Simulation summary

[PBE] MoAg in Cmmm, (100) biaxial strain, ε = -1%: volumetric mass density = 10.32 g/cm³, average nearest-neighbor distance ⟨d_NN⟩ = 2.665 Å, shortest Ag nearest-neighbour distance = 2.665 Å
[PBEsol] Y2TiAlO6 in P4/mmm: ΔH_f = -3.19 eV/atom